* potassium hexaiodotellurate(IV) (K2TeI6) (P2_1/c, no. 14), barium substituting for potassium (Ba_K): r²SCAN+rVV10 with HSE06 band edges (remark: further charges may be stable) emission FWHM at 300 K for hole capture in charge state 0 0.44 eV